Simulation summary

- monoclinic Ba<sub>2</sub>PdSn<sub>2</sub> [C2/m]: r2SCAN free-carrier plasma energy without interband screening 2.12 eV, lowest unscreened intraband plasma energy over electric-field directions 1.01 eV, lowest-energy plasmon 10.70 eV, solar absorptance at zero transmittance 54 %, light transmittance τ<sub>v</sub> of a 10 nm layer 33 %, spectral width of the indefinite-permittivity range 0.17 eV
- orthorhombic C<sub>8</sub>H<sub>13</sub>NO<sub>5</sub>S [Cmc2<sub>1</sub>]: r2SCAN+rVV10 incompressibility 14 GPa
- monoclinic Ag<sub>3</sub>Cu<sub>2</sub>PuO<sub>6</sub> [C2/m]: r2SCAN energy separation to the next valence band of the same spin 0.14 eV
- monoclinic Ba<sub>2</sub>Ir<sub>3</sub>O<sub>10</sub> [C2/m]: r2SCAN maximum sphere-projected spin moment 0.83 μB
- monoclinic RbSrNbO<sub>4</sub> [P2<sub>1</sub>/m]: r2SCAN ⟨q<sub>Bader</sub>⟩(Rb) 0.88 e, ⟨q<sub>Bader</sub>⟩(Sr) 1.63 e, ⟨q<sub>Bader</sub>⟩(Nb) 2.60 e, ⟨q<sub>Bader</sub>⟩(O) -1.28 e
- rhombohedral K<sub>3</sub>Na<sub>3</sub>CdCl<sub>8</sub> [R-3m]: r2SCAN+rVV10 K 3p electron count per atom (filled states) 6.0, occupied K 3p band centre relative to the VBM -11.11 eV, Cd 4d electron count per atom (filled states) 10, occupied Cd 4d band centre relative to the VBM -6.11 eV, Cl 3p electron count per atom (filled states) 5.8, occupied Cl 3p band centre relative to the VBM -0.89 eV
- NaBaBiZrO6 [F-43m]: r2SCAN E(VB) − E(VB−1) 0.00 eV
- monoclinic AgHfGe<sub>2</sub>O<sub>7</sub> [C2]: HSE06 theoretical smallest direct band-gap energy E<sub>g</sub>,dir 2.21 eV, theoretical fundamental gap including spin–orbit effects 2.04 eV
- cubic YScAg<sub>2</sub> [Fm-3m]: r2SCAN position of the reflectivity dip 440 nm, dip reflectivity R<sub>dip</sub> 24 %
- Ta4Nb3Cr [P4/mmm]: r2SCAN resistivity × MFP, worst axis 16.3 ×10⁻¹⁶ Ω m²
- orthorhombic Na<sub>2</sub>GeOS<sub>2</sub> [Cmc2<sub>1</sub>]: HSE06 theoretical energy gap 3.68 eV
- orthorhombic Sr<sub>2</sub>GaGe [Amm2]: r2SCAN resistivity × MFP, worst axis 231 ×10⁻¹⁶ Ω m²